DFT results

PBE0-D3(BJ) on r2SCAN+rVV10 geometries run on amorphous SiO2 of low density, one H2 molecule, at one cell's bottleneck, centred 3.24 Å from the nearest atom of the undisturbed glass, closest contact H to O 2.95 Å (remark: not checked against measurements; the glass is a bond-switching model; the top is approximate, as no saddle converged) finished: barrier to permeation (highest point of the easiest path through the glass, relative to the free gas) = -0.09 eV, barrier to diffusion (highest point of the easiest path through the glass, relative to the lowest site) = 0.05 eV